Simulation summary

Compound & Symmetry & expt. & Theory & Result \\
\hline
Zn$_{2}$P$_{2}$S$_{6}$ & C2/m, No. 12 & - & an independent-particle absorption spectrum (r2SCAN+rVV10, shifted to HSE06's gap) & birefringence at 589 nm 0.393; refractive index at 589 nm 2.61; theoretical height of the onset of absorption above the band gap 0.46 eV \\
Sn$_{5}$Hg$_{6}$Cs$_{5}$F$_{29}$ & P2/m, No. 10 & - & an independent-particle absorption spectrum (r2SCAN, shifted to HSE06's gap) & birefringence at 589 nm 0.451; refractive index at 589 nm 1.78; theoretical height of the onset of absorption above the band gap 0.09 eV \\
defect chalcopyrite Al$_{2}$HgSe$_{4}$ & I-4, No. 82 & - & an independent-particle absorption spectrum (r2SCAN+rVV10, shifted to HSE06's gap) & birefringence at 589 nm 0.085; refractive index at 589 nm 2.74; theoretical height of the onset of absorption above the band gap 0.04 eV \\
Ba5Hf3Sb2O15 & C2/m & - & an independent-particle absorption spectrum (r2SCAN, shifted to HSE06's gap) & birefringence at 589 nm 0.035; refractive index at 589 nm 2.13; theoretical height of the onset of absorption above the band gap 0.33 eV \\
CsF3 & I4/mcm & - & an independent-particle absorption spectrum (r2SCAN, shifted to HSE06's gap) & birefringence at 589 nm 0.515; refractive index at 589 nm 1.77; theoretical height of the onset of absorption above the band gap 0.05 eV \\
Be$_{4}$SbI$_{5}$ & Pmm2, No. 25 & - & an independent-particle absorption spectrum (r2SCAN+rVV10, shifted to HSE06's gap) & birefringence at 589 nm 0.031; refractive index at 589 nm 2.40; theoretical height of the onset of absorption above the band gap 1.41 eV \\
TaCuRb$_{2}$S$_{4}$ & Fddd, No. 70 & - & an independent-particle absorption spectrum (r2SCAN, shifted to HSE06's gap) & birefringence at 589 nm 0.230; refractive index at 589 nm 2.21; theoretical height of the onset of absorption above the band gap 0.35 eV \\
CuBaNaO$_{3}$ & Cmcm, No. 63 & - & an independent-particle absorption spectrum (r2SCAN+rVV10, shifted to HSE06's gap) & birefringence at 589 nm 0.970; refractive index at 589 nm 2.26; theoretical height of the onset of absorption above the band gap 0.06 eV \\
ZnRbSb & P6$_{3}$/mmc, No. 194 & - & an independent-particle absorption spectrum (r2SCAN+rVV10, shifted to HSE06's gap) & birefringence at 589 nm 1.278; refractive index at 589 nm 3.35; theoretical height of the onset of absorption above the band gap 0.02 eV \\
InScOBr$_{2}$ & Cmcm, No. 63 & - & an independent-particle absorption spectrum (r2SCAN+rVV10, shifted to HSE06's gap) & birefringence at 589 nm 0.112; refractive index at 589 nm 2.36; theoretical height of the onset of absorption above the band gap 0.19 eV \\
CuSe$_{3}$Br & Pmna, No. 53 & - & an independent-particle absorption spectrum (r2SCAN+rVV10, shifted to HSE06's gap) & birefringence at 589 nm 0.712; refractive index at 589 nm 3.07; theoretical height of the onset of absorption above the band gap 0.53 eV \\
Ca$_{2}$BCF$_{3}$ & Cmce, No. 64 & - & an independent-particle absorption spectrum (r2SCAN+rVV10, shifted to HSE06's gap) & birefringence at 589 nm 0.119; refractive index at 589 nm 1.49; theoretical height of the onset of absorption above the band gap 0.03 eV \\
ZnCu$_{2}$I$_{2}$Cl$_{4}$ & P2, No. 3 & - & an independent-particle absorption spectrum (r2SCAN+rVV10, shifted to HSE06's gap) & birefringence at 589 nm 1.671; theoretical height of the onset of absorption above the band gap 0.01 eV \\
Sr$_{2}$Sb$_{2}$O$_{2}$S$_{3}$ & C2/c, No. 15 & - & an independent-particle absorption spectrum (r2SCAN+rVV10, shifted to HSE06's gap) & birefringence at 589 nm 1.163; refractive index at 589 nm 3.04; theoretical height of the onset of absorption above the band gap 0.12 eV \\
Cs2PdS2 & Immm & - & an independent-particle absorption spectrum (r2SCAN+rVV10, shifted to HSE06's gap) & birefringence at 589 nm 0.760; refractive index at 589 nm 2.49; theoretical height of the onset of absorption above the band gap 0.67 eV \\
perovskite TiCaO$_{3}$ & Pnma, No. 62 & size of the birefringence = 0.017 (perovskite, at 589 nm), refractive index = 2.38 (perovskite, orthorhombic, at 589 nm) & an independent-particle absorption spectrum (r2SCAN, shifted to HSE06's gap) & birefringence at 589 nm 0.006; refractive index at 589 nm 2.32; theoretical height of the onset of absorption above the band gap 0.05 eV \\